DFT-PBE predicts that ScH2F (P4/mmm) has a single-crystal elastic constant C13 of 8.24 GPa, a single-crystal elastic constant C33 of 257.9 GPa and a single-crystal elastic constant C44 of 13.81 GPa.
DFT-PBEsol gives Al2AsSb (#160) a single-crystal elastic constant C13 of 33.31 GPa, a single-crystal elastic constant C33 of 120.2 GPa and a single-crystal elastic constant C44 of 28.58 GPa.
rVV10 predicts that MoSeTe (#186) has a single-crystal elastic constant C13 of 14.92 GPa, a single-crystal elastic constant C33 of 55.30 GPa, a single-crystal elastic constant C44 of 15.52 GPa and a ν (Hill average) of 0.236.
DFT (LDA) gives Al4Se3S (#156) a single-crystal elastic constant C13 of 10.89 GPa, a single-crystal elastic constant C33 of 33.38 GPa and a single-crystal elastic constant C44 of 8.39 GPa.
PBE+D3(BJ) predicts that In3GaSe4 (P3m1) has a single-crystal elastic constant C13 of 11.23 GPa, a single-crystal elastic constant C33 of 37.52 GPa and a single-crystal elastic constant C44 of 8.53 GPa.
PBE+D3(BJ) predicts that In4SeS3 (#156) has a single-crystal elastic constant C13 of 13.18 GPa, a single-crystal elastic constant C33 of 37.82 GPa, a single-crystal elastic constant C44 of 9.56 GPa and a ν (Hill average) of 0.272.
GFN1-xTB (tight binding) gives SnSi6Ge7 (R3) a single-crystal elastic constant C13 of 45.77 GPa, a single-crystal elastic constant C33 of 137.7 GPa, a single-crystal elastic constant C44 of 33.52 GPa, a ν (Hill average) of 0.290, an empirically predicted hardness H_V of 5.610 GPa and a longitudinal sound velocity v_l (polycrystalline) of 5.614 km s⁻¹.
SCAN gives CaAl2ZrO6 (P4/mmm) a single-crystal elastic constant C13 of 118.8 GPa, a single-crystal elastic constant C33 of 427.6 GPa, a single-crystal elastic constant C44 of 155.3 GPa, a ν (Hill average) of 0.218, a longitudinal sound velocity v_l (polycrystalline) of 9.415 km s⁻¹ and an aggregate shear-wave velocity V_S of 5.651 km s⁻¹.
DFT (LDA) predicts that Ga2AlSb3 (#119) has a single-crystal elastic constant C13 of 40.25 GPa, a single-crystal elastic constant C33 of 88.02 GPa, a single-crystal elastic constant C44 of 42.24 GPa, a ν (Hill average) of 0.250, an empirically predicted hardness H_V of 5.095 GPa and a longitudinal sound velocity v_l (polycrystalline) of 4.387 km s⁻¹.
DFT-r2SCAN gives Ag2AlGaSe4 (#82) a single-crystal elastic constant C13 of 50.70 GPa, a single-crystal elastic constant C33 of 67.68 GPa and a single-crystal elastic constant C44 of 20.99 GPa.
DFT-PBEsol gives NbP (P-6m2) (on the lattice of WP) a single-crystal elastic constant C13 of 246.0 GPa, a single-crystal elastic constant C33 of 535.8 GPa, a single-crystal elastic constant C44 of 260.3 GPa, a ν (Hill average) of 0.296, a longitudinal sound velocity v_l (polycrystalline) of 7.975 km s⁻¹ and an aggregate shear-wave velocity V_S of 4.293 km s⁻¹.
DFT-PBE gives Al2PAs (#115) a single-crystal elastic constant C13 of 53.27 GPa, a single-crystal elastic constant C33 of 114.3 GPa, a single-crystal elastic constant C44 of 56.62 GPa, a ν (Hill average) of 0.249, an empirically predicted hardness H_V of 6.714 GPa and a longitudinal sound velocity v_l (polycrystalline) of 6.676 km s⁻¹.
DFT-PBE gives AlGa2N3 (#164) (using the AlSc2N3 cell parameters) a single-crystal elastic constant C13 of -2.78 GPa, a single-crystal elastic constant C33 of 380.6 GPa, a single-crystal elastic constant C44 of 56.33 GPa, a ν (Hill average) of 0.264, a longitudinal sound velocity v_l (polycrystalline) of 6.262 km s⁻¹ and an aggregate shear-wave velocity V_S of 3.546 km s⁻¹.
DFT-PBEsol gives Ca3O2Se (#164) a single-crystal elastic constant C13 of 48.77 GPa, a single-crystal elastic constant C33 of 154.1 GPa, a single-crystal elastic constant C44 of 61.79 GPa, a ν (Hill average) of 0.237, a longitudinal sound velocity v_l (polycrystalline) of 6.414 km s⁻¹ and an aggregate shear-wave velocity V_S of 3.767 km s⁻¹.
DFT-PBE predicts that Ag2ClF (#123) has a single-crystal elastic constant C13 of 40.54 GPa, a single-crystal elastic constant C33 of 89.00 GPa, a single-crystal elastic constant C44 of 2.82 GPa, a ν (Hill average) of 0.440, a longitudinal sound velocity v_l (polycrystalline) of 3.044 km s⁻¹ and an aggregate shear-wave velocity V_S of 0.996 km s⁻¹.
DFT-PBEsol predicts that SnZnSe2 (#166) has a single-crystal elastic constant C13 of 52.56 GPa, a single-crystal elastic constant C33 of 95.45 GPa and a single-crystal elastic constant C44 of 27.69 GPa.
DFT-r2SCAN predicts that LaSc2S4Cl (#123) has a single-crystal elastic constant C13 of 36.11 GPa, a single-crystal elastic constant C33 of 80.06 GPa, a single-crystal elastic constant C44 of 8.29 GPa, a ν (Hill average) of 0.365, a longitudinal sound velocity v_l (polycrystalline) of 5.390 km s⁻¹ and an aggregate shear-wave velocity V_S of 2.485 km s⁻¹.
DFT-r2SCAN predicts that scheelite NaReO4 (using the AgReO4 cell parameters) has a single-crystal elastic constant C13 of 23.01 GPa, a single-crystal elastic constant C33 of 54.89 GPa, a single-crystal elastic constant C44 of 14.96 GPa, a ν (Hill average) of 0.287, a longitudinal sound velocity v_l (polycrystalline) of 3.060 km s⁻¹ and an aggregate shear-wave velocity V_S of 1.671 km s⁻¹.
DFT-PBEsol gives CuAu-ordered InGaP2 (#115) a single-crystal elastic constant C13 of 56.57 GPa, a single-crystal elastic constant C33 of 113.2 GPa, a single-crystal elastic constant C44 of 52.45 GPa, a ν (Hill average) of 0.270, an empirically predicted hardness H_V of 6.114 GPa and a longitudinal sound velocity v_l (polycrystalline) of 5.333 km s⁻¹.
DFT-PBE predicts that Cs2IBr (#123) has a single-crystal elastic constant C13 of 4.55 GPa, a single-crystal elastic constant C33 of 23.91 GPa, a single-crystal elastic constant C44 of 3.73 GPa, a ν (Hill average) of 0.279, a longitudinal sound velocity v_l (polycrystalline) of 2.097 km s⁻¹ and an aggregate shear-wave velocity V_S of 1.160 km s⁻¹.
DFT-PBEsol predicts that Au3La (#123) has a single-crystal elastic constant C13 of 95.78 GPa, a single-crystal elastic constant C33 of 128.7 GPa, a single-crystal elastic constant C44 of 22.10 GPa, a ν (Hill average) of 0.415, a longitudinal sound velocity v_l (polycrystalline) of 3.050 km s⁻¹ and an aggregate shear-wave velocity V_S of 1.164 km s⁻¹.
rev-vdW-DF2 gives PbSnO3 (#99) (using the PbTiO3 cell parameters) a single-crystal elastic constant C13 of 171.4 GPa, a single-crystal elastic constant C33 of 180.5 GPa, a single-crystal elastic constant C44 of 77.08 GPa, a ν (Hill average) of 0.343, a longitudinal sound velocity v_l (polycrystalline) of 5.389 km s⁻¹ and an aggregate shear-wave velocity V_S of 2.632 km s⁻¹.
vdW-DF-cx gives InGaS2 (P63mc) a single-crystal elastic constant C13 of 13.77 GPa, a single-crystal elastic constant C33 of 45.49 GPa and a single-crystal elastic constant C44 of 11.60 GPa.
PBE+D3(BJ) predicts that MgZn3S2Te2 (#156) has a single-crystal elastic constant C13 of 35.14 GPa, a single-crystal elastic constant C33 of 90.77 GPa, a single-crystal elastic constant C44 of 16.71 GPa, a ν (Hill average) of 0.339, a longitudinal sound velocity v_l (polycrystalline) of 4.237 km s⁻¹ and an aggregate shear-wave velocity V_S of 2.090 km s⁻¹.